Computed values

[r2SCAN+rVV10] Ru(0001)-(1×1)-H with H in all fcc hollows, surface Ru atom (bonded to 2 H and 9 Ru; level with the adsorbate-free surface's top heavy atom; one of 2 alike) beside reacted hexafluorobutadiene (turned into C4HF6 (with H from the slab, on Ru)), θ = 0.99 nm⁻² (remark: other products may be lower): shortest bond length Ru-H = 1.88 Å, longest bond length Ru-H = 1.90 Å, shortest bond length Ru-Ru = 2.57 Å, longest bond length Ru-Ru = 2.72 Å